First-principles data

| compound | case | functional | remark | M_tot (spin) for charge state +2 [μ_B] | atomic charge of H in the intrinsic atomic orbital basis, charge state +2 [e] |
|---|---|---|---|---|---|
| V_N–H complex near the Al2O3/GaN(0001) interface | depth 4.1 Å in the GaN, Ga-polar (0001) face against Al2O3, interface 1 | HSE06 hybrid DFT | one site in one model; the passivant doesn't stay bonded at the defect | 0.00 | -0.17 |